{"formula": "IO2", "sg": "Fdd2, No. 43", "xc": "r²SCAN+D4", "energy of formation [eV/atom]": -0.15}
{"formula": "ThTeSe", "sg": "P213", "xc": "r²SCAN", "volume [Å³/atom]": 33.9}
{"formula": "berlinite-type GaPO4", "xc": "G₀W₀@r²SCAN, before the exciton", "computed band gap by G0W0, before the exciton [eV]": 8.31}
{"formula": "Zr5AlSb3", "sg": "P63/mcm, No. 193", "xc": "r²SCAN", "volume [Å³/atom]": 21.2}
{"formula": "NaBF4", "sg": "P6222, No. 180", "xc": "r²SCAN", "density [g/cm³]": 2.23, "energy above competing phases [meV/atom]": 10, "cohesive energy [eV/atom]": 4.97, "experimental value": "NaBF4 (orthorhombic, Cmcm): density 2.47 g/cm³"}
{"formula": "CsPbBr2Cl", "sg": "Pnma, No. 62", "xc": "PBEsol, at 300 K with vibrations", "volume at 300 K with vibrations by PBEsol [Å³ per atom]": 38.44}
{"formula": "LiBeN", "sg": "P21/c, No. 14", "xc": "AFQMC on cohesion (with the RPA's size correction)", "cohesive energy by AFQMC [eV per atom]": 4.33, "share of the cohesive energy that comes from correlation [%]": 33}
{"formula": "LuCoBe", "sg": "Pnma", "xc": "r²SCAN", "net moment [μB/atom]": 0.00}